First-principles data

When a (10-11) slab of rhombohedral RuIr2Co2 intermetallic in R-3m (thickness t = 9.1 Å) is calculated with DFT (PBEsol), the work function is 5.03 eV.
We ran DFT (PBEsol) on a (010) film of Hf3Ti2In (about 13 Å thick ({110} on the underlying tetragonal axes), with Zr for the outermost Ti) and found that its density of states within about 0.2 eV of the Fermi level is 1.149 states/eV per atom, its spin polarisation near the Fermi level is 4.62 % and its largest spin moment on one atom is 0.129 μB.
We ran DFT (r2SCAN) on a (10-10) slab of hexagonal MgLaCu intermetallic in P-62m (thickness t = 6.6 Å) and found that its work function is 2.82 eV.
We ran r2SCAN+D3(BJ) on tetragonal SbVO4 in I4_1md and found that its largest spin moment on one atom is 1.616 μB.